According to PBEsol ΔSCF on r2SCAN geometries, Sb on Si's site next to a vacancy of Si in diamond cubic Si (space group Fd-3m) (charge -1, atom: Sb with 6 Si at 2.82 to 2.83 Å, part of the defect) (remark: such values missed their lab check, which had only other elements; the ground state's spin is unsure; one k-point can split like atoms by about 0.3 eV; less sure, as charge may have moved towards the hole) has a core-level Sb 3d binding-energy shift (relative to Sb on Si's site at charge +1) of -0.86 eV.